α-In2Se3-type monolayer of GaInSe3 (Se-Ga-Se-In-Se from the bottom), polar structure (tetrahedral metal below), homogeneous reversal with the lattice fixed, starting from tetrahedral metal below and octahedral above, s is the all-atom path length by r²SCAN+rVV10 (remark: not checked against measurements) -> electric potential of the vacuum above relative to the vacuum below at s = 4.48 Å 1.15 V